[HSE06] Cs2KCdF6 in C2/m, No. 12, neutral vacant fluorine site (VF) (4-fold site), 30 atoms/cell: density of states within about 0.4 eV of the Fermi level = 0.460 states/eV per atom
[PBEsol] ScAgZn2 in F-43m, No. 216, neutral vacant scandium site (VSc), 32-atom supercell, elemental reference states: defect formation energy = 0.97 eV
[PBEsol] Cs4Sn2Br3ClI4 in C2/m, No. 12: theoretical band gap = 1.03 eV
[vdW-DF-cx] LuCuAs2 in P4/nmm, No. 129, manganese substituting for copper (MnCu), substituted fraction x = 1/8: density of states within about 0.4 eV of the Fermi level = 0.233 states/eV per atom, spin polarisation near the Fermi level = 5.02 %, net spin moment of the cell = 4.393 μB, largest spin moment on one atom = 3.503 μB